crystal & functional & remark & self-trapping energy of the electron polaron [eV] \\
\hline
quartz-type GaAsO$_{4}$ & r2SCAN & no self-trapped carrier was found & 0.00 \\